DFT results

PBEsol+D3(BJ) predicts that Cs2SiAs2 (space group No. 72) has a ΔEf of -0.62 eV/atom. HSE predicts that SrTi2N3 (space group No. 71) has a ΔEf of -1.53 eV/atom.